compound  space group  system  method  result
Co2TaSi2  I4/mmm  -  PET-OMat-S (machine-learned potential)  G_VRH 92.97 GPa; modulus of elasticity (Hill average) 242.4 GPa; elastic stiffness c11 303.5 GPa; elastic stiffness c12 159.8 GPa; elastic stiffness c13 147.2 GPa; elastic stiffness c33 339.7 GPa
Cd3 Hg3 S2 Se4  P3m1, trigonal  -  SevenNet-0 (machine-learned potential)  G_VRH 11.97 GPa; modulus of elasticity (Hill average) 32.95 GPa; elastic stiffness c11 61.14 GPa; elastic stiffness c12 38.96 GPa; elastic stiffness c13 32.71 GPa; elastic stiffness c33 69.96 GPa
LiBa2RuO6  I4/mmm  on the lattice of LiSr2RuO6  SevenNet-0 (machine-learned potential)  G_VRH 53.81 GPa; modulus of elasticity (Hill average) 144.9 GPa; Poisson's ratio νH in the Hill approximation 0.347; polycrystalline P-wave velocity 5.946 km/s; vt (polycrystal) 2.881 km/s; elastic Debye temperature θD 418.1 K
K2 Na1 P1  P63/mmc, hexagonal  -  SevenNet-0 (machine-learned potential)  G_VRH 8.19 GPa; modulus of elasticity (Hill average) 21.46 GPa; elastic stiffness c11 28.80 GPa; elastic stiffness c12 14.41 GPa; elastic stiffness c13 14.09 GPa; elastic stiffness c33 26.16 GPa
Ba1 Ni1 O2  P3121, trigonal  -  rigid-ion Morse (force field)  G_VRH 27.62 GPa; modulus of elasticity (Hill average) 73.72 GPa; elastic stiffness c11 113.6 GPa; elastic stiffness c12 62.71 GPa; elastic stiffness c13 57.00 GPa; elastic stiffness c33 93.04 GPa
In2 Mg2 O5  P63/mmc, hexagonal  -  DFT (PBEsol)  G_VRH 44.18 GPa; modulus of elasticity (Hill average) 119.7 GPa; elastic stiffness c11 212.6 GPa; elastic stiffness c12 145.3 GPa; elastic stiffness c13 81.03 GPa
Cd1 Pb3 S1 Se3  Cm, monoclinic  -  DFT (PBEsol)  G_VRH 23.80 GPa; modulus of elasticity (Hill average) 62.70 GPa; Poisson's ratio νH in the Hill approximation 0.317; polycrystalline P-wave velocity 3.341 km/s; vt (polycrystal) 1.728 km/s
ordered Ga0.625Al0.375P  Amm2, orthorhombic  -  PET-OMAD-S (machine-learned potential)  G_VRH 43.81 GPa; modulus of elasticity (Hill average) 111.1 GPa; Poisson's ratio νH in the Hill approximation 0.268; Vickers hardness predicted by an empirical model 6.615 GPa; polycrystalline P-wave velocity 6.312 km/s; vt (polycrystal) 3.551 km/s
Hf2Mn4Al3  P-3m1  -  PET-OMat-S (machine-learned potential)  G_VRH 61.80 GPa; modulus of elasticity (Hill average) 162.4 GPa; elastic stiffness c11 255.0 GPa; elastic stiffness c12 97.87 GPa; elastic stiffness c13 78.87 GPa; elastic stiffness c33 289.4 GPa
Fe4 V1 W1  F-43m, cubic  -  PET-OMat-S (machine-learned potential)  G_VRH 84.69 GPa; modulus of elasticity (Hill average) 218.5 GPa; elastic stiffness c11 270.5 GPa; elastic stiffness c12 124.9 GPa; elastic stiffness c44 93.70 GPa; Poisson's ratio νH in the Hill approximation 0.290
Se4 Si1 Zn2  Fd-3m, cubic  -  optPBE-vdW  G_VRH 17.87 GPa; modulus of elasticity (Hill average) 48.94 GPa; elastic stiffness c11 72.33 GPa; elastic stiffness c12 57.40 GPa; elastic stiffness c44 31.63 GPa; Poisson's ratio νH in the Hill approximation 0.369
Mn1 Ni6 Rh2  C2/m, monoclinic  -  SevenNet-0 (machine-learned potential)  G_VRH 57.59 GPa; modulus of elasticity (Hill average) 157.2 GPa; Poisson's ratio νH in the Hill approximation 0.365; polycrystalline P-wave velocity 5.303 km/s; vt (polycrystal) 2.448 km/s; elastic Debye temperature θD 361.0 K